[SevenNet-l3i5 (machine-learned potential)] MgO in P63mc: enthalpy of formation = -2.6 eV/atom [measured: MgO (phase not stated): formation enthalpy = -601.7 kJ/mol (298 K, macrocrystalline)]